First-principles data

## TiWO5 (I4mm)
PBEsol results
calculated band gap: 0.67 eV